DFT results

BiMoN3 (space group Cmcm); LDA (remark: doubtful: the gap is so narrow that the bands may be crossed or inverted); calculated electronic band gap: 0.05 eV
Al3PSb2 (space group P3m1), -1.6% uniaxial strain along [0001]; LDA; calculated electronic band gap: 0.20 eV
AlSb (space group Pa-3, #205); LDA (remark: doubtful: the gap is so narrow that the bands may be crossed or inverted); calculated electronic band gap: 0.02 eV; vs measured: AlSb (cubic, F-43m): band gap 1.62 eV (298 K)
CdHg<sub>5</sub>S<sub>4</sub>Te<sub>2</sub> (space group P3m1, #156), +3% axial strain in the [11-20] direction; PBEsol; calculated electronic band gap: 0.00 eV
LaCuOTe (space group P4/nmm, #129); DD-RSH-CAM+SOC; calculated electronic band gap: 2.44 eV; vs measured: band gap 2.3 eV (ZrCuSiAs type)
MoW<sub>3</sub>Se<sub>12</sub> (space group R-3, #148); HSE06; calculated electronic band gap: 0.00 eV
MgScPt (space group P21/m); HISS+SOC; calculated electronic band gap: 0.00 eV
Sr<sub>4</sub>NiPtCu<sub>2</sub>P<sub>4</sub> (space group Imm2, #44), (001) in-plane biaxial strain of +2%; HSE06; calculated electronic band gap: 0.00 eV